When a (100)-oriented surface of Ag2SrSbAs (space group P4/nmm, No. 129) (11.5 Å thick film) is calculated with MS1 (remark: doubtful: it includes the strain energy of another functional's geometry), the surface energy is 0.64 J/m². We ran r2SCAN+SOC on a (110)-oriented surface of Sn4Sr (space group Cmcm, No. 63) (18.3 Å thick film) (remark: doubtful: it includes the strain energy of another functional's geometry) and found that its surface energy is 0.46 J/m². When a neutral vacancy on the Br sublattice (V_Br) (site 3 of 4) in MoBr3 (space group Pmmn, No. 59) (32-atom host supercell) is calculated with r2SCAN+rVV10, the net spin moment of the cell is 0.993 μB and the largest spin moment on one atom is 2.217 μB. We ran BEEF-vdW on RuTa2ZrBa4O12 (space group R-3m, No. 166) and found that its electron effective mass is 0.97 electron masses. We ran PET-OMat-S (machine-learned potential) on Hf2ZrVMn2Si4 (space group Cm) and found that its shear modulus (Hill average) is 88.71 GPa, its Young's modulus (Hill average) is 224.6 GPa, its highest zone-centre vibration of the computed cell is 480.9 cm⁻¹, its energy of mixing from HfZrMnSi2 and HfVMnSi2 in the C2/m structure is 13.93 meV/atom, its Poisson's ratio (Hill average) is 0.266 and its longitudinal speed of sound in a polycrystal is 5.976 km/s. When Cl substituting for Te (site 1 of 2) in Sc8Bi3AsTe4 (space group R-3m) (1 in 8) is calculated with r²SCAN, the substitution energy is -0.08 eV. We ran OFR2 on AlInPt4Y2 (space group P-3m1, No. 164) (remark: doubtful: it includes the strain energy of another functional's geometry) and found that its formation energy is -1.09 eV per atom. We ran GGA-PBEsol on a thin (100)-oriented layer of IrPTe (~10 Å thick, indexed on the ordered crystal's axes, outermost Te replaced by Se) and found that its mean distance to the nearest neighbour is 2.340 Å, its height between the outermost atoms is 7.771 Å and its distance from a replaced site to the nearest atom of the rest of the film is 2.351 Å. When a (001)-oriented surface of Pd4Cr (space group I4/m, No. 87) (7.7 Å thick film) is calculated with r2SCAN+rVV10 (remark: not the ground state), the density of states within about 0.2 eV of the Fermi level is 1.070 states/eV per atom, the spin polarisation near the Fermi level is 63.68 % and the largest spin moment on one atom is 3.772 μB. We ran BEEF-vdW on a (010)-oriented surface of Fe2CoSe4 (space group C2/m, No. 12) (3.5 Å thick film) (remark: doubtful) and found that its magnetic moment is 0.38 μB per atom. When Sb incorporated on the Ge sublattice (Sb_Ge) in stannite ZnCu2GeSe4 (space group I-42m, No. 121) (1/4 substitution) is calculated with r²SCAN, the lattice constant a is 5.622 Å, the lattice constant c is 11.27 Å, the mean distance from the doped site to its 4 nearest neighbours is 2.659 Å and the change in volume per atom is 2.252 %. We ran rSCAN on a neutral interstitial Li atom (Li_i) in ZrSrTeO6 (space group P312, No. 149) (27-atom host supercell) and found that its theoretical widest gap near the Fermi level is 3.119 eV and its theoretical gap between filled and empty levels is 0.000 eV. When the (001) surface of AlVO4 (space group C2/m) (18.1 Å film) is calculated with BEEF-vdW (remark: doubtful: it includes the strain energy of another functional's geometry), the surface energy is 0.36 J/m². When a neutral vacancy on the Fe sublattice (V_Fe) in Al3Fe2Ca (space group Cmcm, No. 63) (24-atom host supercell) is calculated with SOGGA, the density of states within about 0.4 eV of the Fermi level is 0.766 states/eV per atom, the spin polarisation near the Fermi level is -23.79 %, the net spin moment of the cell is 9.429 μB and the largest spin moment on one atom is 1.581 μB. We ran LDA on Zn3MgSeTe3 (space group Pmm2, No. 25) and found that its electron effective mass is 0.10 electron masses. When CdK2GeSe4 (space group I-42m, No. 121) is calculated with mTASK, the theoretical band gap is 3.12 eV.